Task: estimate the r²SCAN+SOC result for the (0001) surface of Mg4PdAu2 (R-3m) (21.9 Å film).
Answer: surface energy γ 0.88 J/m^2

Q: What does HSE06 hybrid DFT give for the CaSn2Te3(10-10) surface (P-3m1) (7.7 Å thick layer)?
A: The surface energy γ is 0.38 J/m^2.

Q: What does DFT (PBEsol) give for the BaCaIrGa(11-20) surface (R3m) (6.5 Å thick layer)?
A: The surface energy γ is 0.75 J/m^2.

Task: estimate the HISS+SOC result for the SrAgBiSe3(0 1 0) surface (P21/m) (6.3 Å thick layer) (remark: doubtful: it includes the strain energy of another functional's geometry).
Answer: surface energy γ 0.54 J/m^2